formula; system; theory; remark; result
SiH4 adsorbed on Si-terminated C54-TiSi2(111) precovered with 15.4 F per nm²; 1.36 nm² cell; rev-vdW-DF2; "the surface itself rearranges; the layer rearranges into a lower form than its reference; the layer has a lower arrangement that the search missed; may include a further rebuilding of the surface"; max. Si-H bond length (adsorbate) 1.50 Å
Si3H8 on tetragonal WSi2(112), Si-terminated, precovered with N(CH3)2 (4.0 nm⁻²); 1.24 nm² cell; rev-vdW-DF2; -; "max. Si-H bond length (adsorbate) 1.50 Å; adsorbate Si–Si bond length 2.35 Å"